a-InGaZnO (In:Ga:Zn = 1:1:2), O atom (neighbours Zn at 1.87 Å (which has 4 O), Zn at 1.92 Å (4 O), In at 2.12 Å (5 O); 3.22 Å from the defect) at an O vacancy (charge +2; the missing O was bonded to 1 In, 1 Ga and 2 Zn; nearest metals Zn at 2.4 Å, Zn at 2.4 Å, Ga at 2.6 Å, Zn at 3.3 Å and Ga at 3.4 Å)
functional: HSE06 on r²SCAN geometries
remark: such values missed their lab check; a learned potential made the glass; includes a lasting rearrangement of the glass
quadrupole coupling C_Q of ¹⁷O: -2.58 MHz
field-gradient asymmetry η: 0.70

amorphous SiO₂ film surface with an areal OH density of 4.1/nm², reaction MoF6 → MoF5* + F* at a full inhibitor layer of acetic acid (bound by AcOH + OH* → C2H3O2* + H2O; 3.4 per nm²), 1.45 nm² supercell
functional: r²SCAN+rVV10
remark: an unconfirmed saddle; one patch of a glass that a learned potential made; the slab has a lower form
reacting Mo-O distance at the transition state: 1.92 Å
reacting F-Si distance at the transition state: 1.66 Å
reacting Mo-F distance at the transition state: 2.38 Å
reacting O-Si distance at the transition state: 2.44 Å

gaseous Nb(SiH3)Cl4, name: tetrachloro(silyl)niobium
functional: binary-encounter-Bethe (BEB) theory on Hartree-Fock orbitals with an ωB97M-V threshold
remark: not checked against measurements; Hartree-Fock's electronic state may differ from DFT's
total electron-impact ionization cross section at 70 eV: 19.8 Å²
total electron-impact ionization cross section at 100 eV: 19.0 Å²
total electron-impact ionization cross section at 200 eV: 14.8 Å²
total electron-impact ionization cross section at 500 eV: 8.50 Å²
total electron-impact ionization cross section at 1000 eV: 5.11 Å²

tetragonal (P42/nmc) HfO2 with Ca on 3.12% of the cation sites and compensating vacancies on 1.56% of the O sites, stress-free, one quasi-random Hf31CaO63 cell
functional: r²SCAN+rVV10
remark: not checked against measurements
theoretical band gap (counting any defect levels): 4.71 eV

bare CoSi2(111), ending in a Si-Co-Si trilayer, N atom (in C2H6N; bonded to 2 C, and to Si of the surface) of reacted Sn(NMe2)4 (split into C6H18N3Sn (on Co and Si) and C2H6N (on Si)), coverage 0.91 per nm²
functional: RPBE ΔSCF on r²SCAN+rVV10 geometries
remark: not checked against measurements; other products may be lower
core-level N 1s binding-energy shift (relative to N bonded to 2 C and Sn in gaseous Sn(NMe2)4, after adding the adsorbate-free surface's work function): -0.28 eV

amorphous InGaZnO4 (cooled at 270 K/ps), O atom (bonded to 2 In, 1 Ga and 1 Zn; 3.48 Å from the defect) at interstitial H (charge -1; as H on metal; nearest metals Zn at 1.6 Å, In at 1.8 Å, Ga at 2.5 Å, Zn at 3.0 Å and In at 3.2 Å)
functional: r2SCAN
remark: such values missed their lab check; a learned potential made the glass; usually not the lowest form at this charge
quadrupole coupling C_Q of ¹⁷O: -2.28 MHz
field-gradient asymmetry η: 0.89

P42/nmc Hf₀.₅Zr₀.₅O₂ containing 12.5 cation% Al, 6.25 cation% Ti and compensating vacancies on 3.12% of O sites, relaxed lattice parameters and positions (zero stress), one Hf₁₃Zr₁₃Al₄Ti₂O₆₂ SQS, no configurational averaging
functional: HSE06
remark: the same calculation in r2SCAN+rVV10 missed its lab check; the tetragonal cell is distorted, and is tetragonal only on average
mean static permittivity (at fixed strain): 28.8
lowest principal static permittivity (at fixed strain): 18.2
middle principal static permittivity (at fixed strain): 30.7
highest principal static permittivity (at fixed strain): 37.4

bare Cu(111), N atom (in C6H18N3Ti; bonded to 2 C and Ti; one of 3 alike) of the adsorbed product of the step Ti(NMe2)4 → Ti(NMe2)3* + NMe2*, coverage 1.14 per nm²
functional: RPBE ΔSCF on r²SCAN+rVV10 geometries
remark: its lab check passed, but had no case like this; the product may have lower forms
core-level N 1s binding energy (from the Fermi level, calibrated to one measured line): 398.08 eV